Crystal	Symmetry	Case	Functional	Remark	Result	expt.
CaTi2O5	Pbam, no. 55	Ti_i defect	HSE06	-	(4+/3+) level relative to the valence band maximum 2.68 eV; (4+/3+) level's depth below the conduction band minimum 1.61 eV; (3+/2+) level relative to the valence band maximum 3.39 eV; (3+/2+) level's depth below the conduction band minimum 0.90 eV	-
MgV4O10(01-1) slab	P-1, no. 2	terminated by VO over O	r2SCAN+U	-	magnetization integrated within the sphere around each topmost V atom 0.68 μ_B	-
ZnSeO3(010) slab	Pbca, no. 61	terminated by O over Se	r2SCAN	-	vertical relaxation of surface oxygen (negative towards the centre of the slab) -1.19 angstrom	-
ZrSnS3	Pnma	In on Sn's site, in the growth that favours it most	r2SCAN+rVV10 with HSE06 band edges	-	formation energy with the Fermi level at midgap 0.85 eV	-
Co5Al3	Cmmm	(010) surface, ending in Co3Al over Co2Al2 and, on the other side, ending in Co2Al2 over Co3Al	r2SCAN	-	mean surface excess energy per unit area 2.30 J/m^2; average of the principal surface stresses (mean of both faces, tension positive) 2.2 N/m	-
BiInO4	P2/c	(110) surface, ending in 2 O over BiIn	r2SCAN	-	calculated energy gap at the surface 0.00 eV	-
MgAg2Zn	Fm-3m	(100) surface, ending in 2 Ag over MgZn and, on the other side, ending in MgZn over 2 Ag	r2SCAN	-	mean surface excess energy per unit area 1.12 J/m^2; average of the principal surface stresses (mean of both faces, tension positive) 1.2 N/m	-
Sr4Zn3F14(10-10) slab	P-62m, no. 189	terminated by F over Sr2ZnF4, from the bulk band edges	r2SCAN	-	CBM depth below vacuum 1.86 eV	-
AgCuHgGeS4	I-4, no. 82	Mg_Cu defect, growth conditions most conducive to defect formation	r2SCAN with HSE06 band edges	-	defect formation energy at the valence band maximum (q = +1) -0.31 eV; defect formation energy at the valence band maximum (q = 0) 0.72 eV	-
La3CuSnSe7	P63, no. 173	Zr_La defect	r2SCAN+rVV10 with HSE06 band edges	-	(+/0) level relative to the valence band maximum 1.65 eV; (+/0) level's depth below the conduction band minimum 0.53 eV; (0/−) level relative to the valence band maximum 1.73 eV; (0/−) level's depth below the conduction band minimum 0.45 eV	-
Mn3GeC	I4/mcm	neutral Mn vacancy, site 4a at 0 0 0.25, Mn-rich	r2SCAN	-	unrelaxed formation energy E_f 1.77 eV; net moment change 3.8 μ_B	-
monoclinic CoAs2(100) slab	-	terminated by As over Co, from the bulk band edges	r2SCAN	-	CBM depth below vacuum 4.67 eV	-
diamond cubic Si	Fd-3m, no. 227	Se_Si defect	HSE06	-	(2+/+) level relative to the valence band maximum 0.54 eV; (2+/+) level's depth below the conduction band minimum 0.61 eV; (+/0) level relative to the valence band maximum 0.90 eV; (+/0) level's depth below the conduction band minimum 0.24 eV	Si (Fd-3m): defect level below the conduction band = 306.7 meV (for Se, double donor, neutral centre (0/+), isolated, ground state 1s(A1)), defect level below the conduction band = 593.3 meV, or 0.5933 eV (for Se, isolated double donor, +/2+, 1s(A1) ground state), defect level below the conduction band = 306.7 meV (for Se, donor, optical ionisation energy), defect level below the conduction band = 300 meV, or 0.3 eV (for Se, donor, thermal ionisation energy)
BaSn2O2(OH)2	P21/m, no. 11	V_O defect, 4f site at (0.15, 0.5, 0.72)	r2SCAN+rVV10 with HSE06 band edges	further charges may be stable	number of unpaired spins in charge state +2 0.00; number of unpaired spins in charge state +1 1; number of unpaired spins in charge state 0 0.00	-
C12H12F4O8Zn(01-1) slab	P-1, no. 2	terminated by a half layer of H over H	r2SCAN+rVV10	-	tensile surface stress τ averaged over in-plane directions 0.0 N/m	-
Pt2AuZn4(001) slab	Cmmm, no. 65	terminated by Pt2Zn2 over AuZn2	r2SCAN	-	WF 4.74 eV	-
double perovskite Ba2GdNbO6(100) slab	I4/m, no. 87	terminated by O over O and Ba2GdNbO2, from the bulk band edges	HSE06	-	CBM depth below vacuum 2.15 eV	-
B2AsP	P-4m2, no. 115	O_As defect, growth conditions most conducive to defect formation	r2SCAN with HSE06 band edges	-	defect formation energy at the valence band maximum (q = +1) 3.96 eV; defect formation energy at the valence band maximum (q = 0) 4.31 eV; defect formation energy at the valence band maximum (q = -1) 5.67 eV	-
rosiaite-type CaSb2O6	-	Si_Sb defect, growth conditions most conducive to defect formation	r2SCAN with HSE06 band edges	further charges may be stable	formation energy with the Fermi level at midgap 2.19 eV	-
Hf3TiSb2(101) slab	Immm, no. 71	terminated by Sb over Hf	r2SCAN	-	WF 4.30 eV	-
C6H3B3F9K3(011) slab	P-1, no. 2	terminated by F over F, a half layer of K, BF, H and F, from the bulk band edges	r2SCAN+rVV10	-	CBM depth below vacuum 1.90 eV	-
Mg5Pd6Si(021) slab	Cmmm, no. 65	terminated by a half layer of Mg over Pd	r2SCAN	-	vertical relaxation of surface magnesium (negative towards the centre of the slab) -0.15 angstrom	-
α-Mg3N2	-	Mg_i defect, growth conditions most conducive to defect formation	r2SCAN with HSE06 band edges	further charges may be stable	formation energy with the Fermi level at midgap 0.40 eV	-
YInF6	Fm-3m, no. 225	S_F defect	r2SCAN with HSE06 band edges	further charges may be stable	(3+/2+) level relative to the valence band maximum 2.16 eV; (3+/2+) level's depth below the conduction band minimum 6.14 eV; (2+/+) level relative to the valence band maximum 2.39 eV; (2+/+) level's depth below the conduction band minimum 5.90 eV; (+/0) level relative to the valence band maximum 3.57 eV; (+/0) level's depth below the conduction band minimum 4.73 eV	-
Cs3SbS4·H2O	P21/c	(100) surface, ending in S over Cs, from the bulk band edges	r2SCAN+rVV10	-	ionization energy 5.35 eV	-
wurtzite AlN	P63mc	B on Al's site next to C on N's site	HSE06	B_Al–C_N(+3) has rearranged away from the named sites	Eb (positive = bound) for B_Al⁺ + C_N⁺ + h⁺ → (B_Al-C_N)³⁺ 2.76 eV	-
anti-CdI2-type Ta2C	-	Sn at infinite dilution	r2SCAN	it replaces Ta	dissolution energy at saturation 2.93 eV; ΔV 2.6 Å³ per solute atom	-
V0.5Mn0.5B	Cmcm, no. 63	random solid solution	r2SCAN	-	average V–B nearest-neighbor distance 2.23 angstrom; average Mn–B nearest-neighbor distance 2.22 angstrom	-
Zn3(HPO4)(SeO3)2·H2O	P-1	(21-1) surface, ending in O over HO8Se	r2SCAN	-	E − E_VBM of occupied surface states 0.76 eV; unoccupied surface-state position below the conduction band edge 1.83 eV; tensile surface stress τ averaged over in-plane directions 0.4 N/m	-
Mg5SeS4	I4/mmm	N on S's site, site 4e at 0 0 0.3	r2SCAN with HSE06 band edges	-	(0/−) level relative to the valence band maximum 0.69 eV; (0/−) level's depth below the conduction band minimum 2.82 eV	-
V4Co5Sb5(120) slab	I-4, no. 82	terminated by V4Co5Sb5 over V4Co5Sb5	r2SCAN	-	calculated energy gap at the surface 0.00 eV	-
anorpiment (As2S3)	-	P_S defect, 2i position, fractional coordinates 0.31, 0.78, 0.62	r2SCAN+rVV10 with HSE06 band edges	-	number of unpaired spins in charge state +1 0.00; number of unpaired spins in charge state 0 1; number of unpaired spins in charge state -1 0.00	-